Simulation summary

r2SCAN gives AsCaRb (P4/nmm, tetragonal) a volume of 35.2 Å³/atom.
WC predicts that AsCuNa2S4 (I-42m, tetragonal) has a volume of 22.6 Å³/atom.
vdW-DF2 predicts that Ga2AlInAs3Sb (Cm) (+1% biaxial strain in the (100) plane) has a volume of 29.4 Å³/atom.
HSE06 gives MgHg3O4 (Cmmm) a volume of 13.3 Å³/atom.